Simulation summary

crystal, symmetry, functional, remark, longitudinal speed of sound in a polycrystal [km/s], transverse speed of sound in a polycrystal [km/s], elastic Debye temperature [K]
Ba2LaFeO6, #225, MACE-MPA-0 (machine-learned potential), not the ground state, 5.171, 2.693, 361.4